Compound  Symmetry  System  Method  Mean atomic volume [Å3/atom]
orthorhombic Zr3Ga3Al2  Pmmm  -  r2SCAN-L  18
hexagonal CoNiPd2  P-6m2  -  SevenNet-l3i5 (machine-learned potential)  13
monoclinic Na2Bi2O2SSe  Cm  -  DFT (r2SCAN)  19
monoclinic Mo3TiS7Te  Pm  -  optPBE-vdW  20
tetragonal In8As7Sb  P-4m2  +3.6% isotropic strain within the (001) plane  SevenNet-0 (machine-learned potential)  31
WMo2S4Te2  P3m1  -  rev-vdW-DF2  21
orthorhombic PtPd3Ni2Si3  Amm2  +1.5% isotropic strain within the (001) plane  PET-OMat-S (machine-learned potential)  14
monoclinic Ba2SnO2S2  P2_1/m  -  LAK  25